{"compound": "SrNi2Si2N", "space_group": "I4/mmm", "method": "DFT-r2SCAN", "enthalpy of formation [eV/atom]": -0.83}
{"compound": "Pt4Au3", "space_group": "R-3m, #166", "method": "WC", "remark": "doubtful: it includes the strain energy of another functional's geometry", "enthalpy of formation [eV/atom]": 0.03}
{"compound": "VTaCSe2", "space_group": "P3m1, #156", "system": "isolated sheet, 1 layer", "method": "MS-PBEl", "remark": "doubtful: it includes the strain energy of another functional's geometry", "enthalpy of formation [eV/atom]": -0.70}
{"compound": "Sr4Au6AlGa", "space_group": "Fmm2, #42", "method": "PET-OMAD-S (machine-learned potential)", "enthalpy of formation [eV/atom]": -0.66}